r²SCAN+rVV10 predicts that TlSnBr₂F [P2₁/m, No. 11] has a hole mass (along b) of 0.60 m_e, a hole mass (at 17° from [10−1]) of 0.87 m_e and a hole mass (at 15° from [101]) of 5.8 m_e.
r²SCAN+rVV10 gives Zn2RuCl8 [P-1] a hole mass (at 17° from [1−11]) of 1.6 m_e and a hole mass (at 7° from [11−1]) of 7.9 m_e.
r²SCAN+rVV10 predicts that C₁₇H₁₆N₂O [P1, No. 1] has a hole mass (at 13° from a) of 2.2 m_e and a hole mass (at 12° from b) of 8.3 m_e.
r²SCAN+U+rVV10 gives Li2MnSnCl8 [P2/m] a hole mass (at 2° from [101]) of 6.4 m_e and a hole mass (at 5° from [10−1]) of 50 m_e.
r²SCAN+rVV10 predicts that RbAg2AsS4 [I-42m] has a hole mass (in the ab plane) of 0.56 m_e and a hole mass (along c) of 0.80 m_e.
DFT-r2SCAN gives Y₄CuO₇ [C2/m, No. 12] a hole mass (along b) of 0.32 m_e and a hole mass (at 21° from c) of 46 m_e.
r²SCAN+rVV10 gives Ba2YGaS5 [P-1] a hole mass (at 7° from the normal to the ab plane) of 0.44 m_e, a hole mass (at 20° from the normal to the ac plane) of 2.5 m_e and a hole mass (at 9° from a) of 2.9 m_e.
r²SCAN+U+rVV10 gives FeTeCl₇ [P1, No. 1] a hole mass (at 7° from [110]) of 2.7 m_e, a hole mass (at 14° from [1−10]) of 4.9 m_e and a hole mass (at 9° from c) of 9.1 m_e.
r²SCAN+rVV10 gives Y₇CoI₁₂ [R3̄, No. 148] a hole mass (in the ab plane) of 3.1 m_e and a hole mass (along c) of 2.7 m_e.
DFT-r2SCAN predicts that Na₂SO₄-II has a hole mass (along b) of 5.3 m_e, a hole mass (along c) of 7.6 m_e and a hole mass (along a) of 17 m_e.
DFT-r2SCAN predicts that Rb₂LiMnH₆ [P3̄m1, No. 164] has a hole mass (along c) of 36 m_e.
DFT-r2SCAN gives Ba₄TbSbO₈ [Cmmm, No. 65] a hole mass (along b) of 2.7 m_e, a hole mass (along a) of 15 m_e and a hole mass (along c) of 21 m_e.
DFT-r2SCAN predicts that BaCu₂F₆ [P2₁/m, No. 11] has a hole mass (along b) of 30 m_e.
r²SCAN+rVV10 predicts that KUI₆ [C2/m, No. 12] has a hole mass (along b) of 0.72 m_e, a hole mass (at 14° from the normal to the ab plane) of 1.6 m_e and a hole mass (at 14° from a) of 3.0 m_e.
r²SCAN+rVV10 predicts that C₁₆H₁₂BrNO₅S [P1̄, No. 2] has a hole mass (at 14° from a) of 5.3 m_e and a hole mass (at 14° from the normal to the ab plane) of 11 m_e.
r²SCAN+U predicts that Fe₆O₇F₅ [Pm, No. 6] has a hole mass (along [101]) of 0.78 m_e, a hole mass (along b) of 2.3 m_e and a hole mass (along [10−1]) of 13 m_e.